Calculated properties

With harmonic transition-state theory on RPBE//rev-vdW-DF2, we obtain for dissociation of adsorbed cyclo[C(CH3)CH2CH2CH2CH] into cyclo[C(CH3)CH2CH2CHCH]* and H* on Ir(211) a log10 of the forward rate constant in s⁻¹ at 200 °C of 10.6, a log10 of the forward rate constant in s⁻¹ at 300 °C of 11.0, a log10 of the forward rate constant in s⁻¹ at 400 °C of 11.4, a log₁₀(k_−1/s⁻¹), reverse step, per site with θ = 1 for each reacting adsorbate, T = 300 °C of 4.5 and a common logarithm of the reaction probability per molecule striking the surface from the gas at 300 °C of -0.1. With harmonic transition-state theory on r2SCAN+rVV10//rev-vdW-DF2, we obtain for *CH3C(CH)O → *CH3CCH + *O on the Ni/Si-terminated NiSi(111) facet (remark: the same calculation in rev-vdW-DF2 missed its lab check on barriers) a log10 of the forward rate constant in s⁻¹ at 200 °C of -0.2, a log10 of the forward rate constant in s⁻¹ at 300 °C of 2.0, a log10 of the forward rate constant in s⁻¹ at 400 °C of 3.5 and a log₁₀(k_−1/s⁻¹), reverse step, per site with θ = 1 for each reacting adsorbate, T = 300 °C of -5.7. Calculations on HCN* → CH* + N* on Ru(10-11) with harmonic transition-state theory on RPBE//rev-vdW-DF2 yield a log10 of the forward rate constant in s⁻¹ at 200 °C of 4.4, a log10 of the forward rate constant in s⁻¹ at 300 °C of 6.0, a log10 of the forward rate constant in s⁻¹ at 400 °C of 7.1, a log₁₀(k_−1/s⁻¹), reverse step, per site with θ = 1 for each reacting adsorbate, T = 300 °C of -4.2 and a common logarithm of the reaction probability per molecule striking the surface from the gas at 300 °C of 0.0. Calculations on the dissociation step *CH2NH2 → *CH2 + *NH2 on the (110) facet of Mo with harmonic transition-state theory on rev-vdW-DF2 (remark: this method missed its lab check on barriers) yield a log10 of the forward rate constant in s⁻¹ at 200 °C of 5.5, a log10 of the forward rate constant in s⁻¹ at 300 °C of 6.9, a log10 of the forward rate constant in s⁻¹ at 400 °C of 7.9 and a log₁₀(k_−1/s⁻¹), reverse step, per site with θ = 1 for each reacting adsorbate, T = 300 °C of -2.9. Calculations on *ScHI2 + *H → *ScI2 + *H2 on the mixed Al/Sc-terminated Al3Sc(111) surface with harmonic transition-state theory on r2SCAN+rVV10//rev-vdW-DF2 (remark: the same calculation in rev-vdW-DF2 missed its lab check on barriers; the saddle is only one stage's, and another may be higher; DFT didn't follow the whole path) yield a log10 k_fwd (s⁻¹ per site, unit coverages) at 200 °C of 4.1, a log10 k_fwd (s⁻¹ per site, unit coverages) at 300 °C of 5.7, a log10 k_fwd (s⁻¹ per site, unit coverages) at 400 °C of 6.9 and a log₁₀(k_−1/s⁻¹), reverse step, per site with θ = 1 for each reacting adsorbate, T = 300 °C of 10.6. Calculations on the reaction Ti(N(CH3)2)3(NH2)(Cp)* → Ti(N(CH3)2)3(Cp)* + NH2* on N/Ti-terminated TiN(100) with harmonic transition-state theory on rev-vdW-DF2 (remark: this method missed its lab check on barriers) yield a log10 of the forward rate constant in s⁻¹ at 200 °C of 10.9, a log10 of the forward rate constant in s⁻¹ at 300 °C of 12.2, a log10 of the forward rate constant in s⁻¹ at 400 °C of 13.1 and a log₁₀(k_−1/s⁻¹), reverse step, per site with θ = 1 for each reacting adsorbate, T = 300 °C of 10.8. With harmonic transition-state theory on rev-vdW-DF2, we obtain for the reaction SiCH3* + H* → CH4* + Si* on Si-terminated tetragonal MoSi2(112) (remark: this method missed its lab check on barriers; the surface itself rearranges) a log10 k_fwd (s⁻¹ per site, unit coverages) at 200 °C of -9.0, a log10 k_fwd (s⁻¹ per site, unit coverages) at 300 °C of -5.1, a log10 k_fwd (s⁻¹ per site, unit coverages) at 400 °C of -2.3 and a log₁₀(k_−1/s⁻¹), reverse step, per site with θ = 1 for each reacting adsorbate, T = 300 °C of -4.4. Calculations on the CH2CHCH + O → CH2CHC + OH reaction with all species adsorbed on Rh(111) with harmonic transition-state theory on optB88-vdW//rev-vdW-DF2 (remark: the same calculation in rev-vdW-DF2 missed its lab check on barriers) yield a log10 k_fwd (s⁻¹ per site, unit coverages) at 200 °C of 0.5, a log10 k_fwd (s⁻¹ per site, unit coverages) at 300 °C of 2.7, a log10 k_fwd (s⁻¹ per site, unit coverages) at 400 °C of 4.3 and a log₁₀(k_−1/s⁻¹), reverse step, per site with θ = 1 for each reacting adsorbate, T = 300 °C of 3.3. With harmonic transition-state theory on rev-vdW-DF2, we obtain for CH3CH2CH2CH* dissociation to CH3CH2CH2C* + H* over Si-terminated TiSi(210) (lattice constants b < c < a) (remark: this method missed its lab check on barriers) a log10 of the forward rate constant in s⁻¹ at 200 °C of 4.8, a log10 of the forward rate constant in s⁻¹ at 300 °C of 6.3, a log10 of the forward rate constant in s⁻¹ at 400 °C of 7.4 and a log₁₀(k_−1/s⁻¹), reverse step, per site with θ = 1 for each reacting adsorbate, T = 300 °C of 8.9. Calculations on CH3CCH2(ads) → CH2CCH2(ads) + H(ads) on Al-terminated RuAl(100) with harmonic transition-state theory on r2SCAN+rVV10//rev-vdW-DF2 (remark: the same calculation in rev-vdW-DF2 missed its lab check on barriers) yield a log10 of the forward rate constant in s⁻¹ at 200 °C of -2.1, a log10 of the forward rate constant in s⁻¹ at 300 °C of 0.4, a log10 of the forward rate constant in s⁻¹ at 400 °C of 2.1 and a log₁₀(k_−1/s⁻¹), reverse step, per site with θ = 1 for each reacting adsorbate, T = 300 °C of 3.1. With harmonic transition-state theory on RPBE//rev-vdW-DF2, we obtain for CH3C(C)CH2* → CH3CC* + CH2* on Al-terminated Al3Ta(110) a log10 of the forward rate constant in s⁻¹ at 200 °C of 2.2, a log10 of the forward rate constant in s⁻¹ at 300 °C of 4.2, a log10 of the forward rate constant in s⁻¹ at 400 °C of 5.7 and a log₁₀(k_−1/s⁻¹), reverse step, per site with θ = 1 for each reacting adsorbate, T = 300 °C of 5.3. With harmonic transition-state theory on RPBE//rev-vdW-DF2, we obtain for the reaction Mo((CH3)3CN)* → Mo(CH3C(CH2)(CH3)N)* + H* on Mo/N-terminated β-Mo2N(001) (remark: the program warned about an electronic state) a log10 of the forward rate constant in s⁻¹ at 200 °C of 2.4, a log10 of the forward rate constant in s⁻¹ at 300 °C of 4.1 and a log10 of the forward rate constant in s⁻¹ at 400 °C of 5.3. With harmonic transition-state theory on optB88-vdW//rev-vdW-DF2, we obtain for the reaction CH3NH2* → CH3NH* + H* on Co(0001) (remark: the same calculation in rev-vdW-DF2 missed its lab check on barriers) a log10 of the forward rate constant in s⁻¹ at 200 °C of 2.3, a log10 of the forward rate constant in s⁻¹ at 300 °C of 4.1, a log10 of the forward rate constant in s⁻¹ at 400 °C of 5.5, a log₁₀(k_−1/s⁻¹), reverse step, per site with θ = 1 for each reacting adsorbate, T = 300 °C of 3.2 and a common logarithm of the reaction probability per molecule striking the surface from the gas at 300 °C of -3.5. With harmonic transition-state theory on rev-vdW-DF2, we obtain for P2* cracking to 2 atomic P* on an IrAl(110) slab with an Al/Ir mixed termination (remark: this method missed its lab check on barriers; an adsorbate's atoms are at most weakly bonded to each other; no saddle, and the path may rise further) a log10 of the forward rate constant in s⁻¹ at 200 °C of 12.2, a log10 of the forward rate constant in s⁻¹ at 300 °C of 12.3 and a log10 of the forward rate constant in s⁻¹ at 400 °C of 12.4. Calculations on the reaction SiBr2CH3* → CH3* + SiBr2* on Si-terminated Mo3Si(110) with harmonic transition-state theory on r2SCAN+rVV10//rev-vdW-DF2 (remark: the same calculation in rev-vdW-DF2 missed its lab check on barriers) yield a log10 of the forward rate constant in s⁻¹ at 200 °C of -0.9, a log10 of the forward rate constant in s⁻¹ at 300 °C of 1.4, a log10 of the forward rate constant in s⁻¹ at 400 °C of 3.1 and a log₁₀(k_−1/s⁻¹), reverse step, per site with θ = 1 for each reacting adsorbate, T = 300 °C of 4.1. With harmonic transition-state theory on rev-vdW-DF2, we obtain for the dissociation step *CHC(O)O → *CO2 + *CH on the (111) facet of Cu (remark: this method missed its lab check on barriers) a log10 of the forward rate constant in s⁻¹ at 200 °C of 5.8, a log10 of the forward rate constant in s⁻¹ at 300 °C of 7.2, a log10 of the forward rate constant in s⁻¹ at 400 °C of 8.2 and a log₁₀(k_−1/s⁻¹), reverse step, per site with θ = 1 for each reacting adsorbate, T = 300 °C of 5.2. With harmonic transition-state theory on RPBE//rev-vdW-DF2, we obtain for the splitting of the HI adsorbate into hydrogen and iodine adatoms on the silicon-terminated (011) face of IrSi (unit-cell edges b < a < c) (remark: the saddle is mainly another motion than the bond's breaking; the reactant is unbound in this method, so this means little) a log10 of the forward rate constant in s⁻¹ at 200 °C of 12.2, a log10 of the forward rate constant in s⁻¹ at 300 °C of 12.3 and a log10 of the forward rate constant in s⁻¹ at 400 °C of 12.4. With harmonic transition-state theory on optB88-vdW//rev-vdW-DF2, we obtain for bond scission in Ta(NH3)Cl5* to give TaCl5* and NH3* on the N-terminated ε-TaN(10-11) slab (remark: the same calculation in rev-vdW-DF2 missed its lab check on barriers; the barrier may be far too high, as the path may not begin at the reactant's lowest pose; only an estimate, as no saddle converged) a log10 of the forward rate constant in s⁻¹ at 200 °C of 7.9, a log10 of the forward rate constant in s⁻¹ at 300 °C of 8.7, a log10 of the forward rate constant in s⁻¹ at 400 °C of 9.3 and a log₁₀(k_−1/s⁻¹), reverse step, per site with θ = 1 for each reacting adsorbate, T = 300 °C of 0.0. Calculations on the reaction SiI3* → SiI2* + I* on Si-terminated CoSi2(111) with harmonic transition-state theory on RPBE//rev-vdW-DF2 yield a log10 of the forward rate constant in s⁻¹ at 200 °C of 11.3, a log10 of the forward rate constant in s⁻¹ at 300 °C of 11.4, a log10 of the forward rate constant in s⁻¹ at 400 °C of 11.6 and a log₁₀(k_−1/s⁻¹), reverse step, per site with θ = 1 for each reacting adsorbate, T = 300 °C of 7.8.